DFT results

formula	symmetry	system	method	remark	nearest-neighbor Ar-O distance (charge state -1) [Å]
ferroelectric LiNbO3	R3c, #161	Ar_{i}	DD-RSH-CAM	the guest may have taken a host atom's site; this charge state isn't settled	2.41